[LDA] HfZrMoO6 (Cm) (remark: doubtful: it includes the strain energy of another functional's geometry): energy of mixing from Zr2MoO6 and Hf2MoO6 in the C2/m structure = -0.082 meV/atom